Calculated properties

crystal	symmetry	case	theory	D(E) averaged from about 0.2 eV below to about 0.2 eV above E<sub>F</sub> [states/eV per atom]
RuMoGe<sub>4</sub>(100)	P2<sub>1</sub>/m	12.6 Å thick layer	r2SCAN	0.428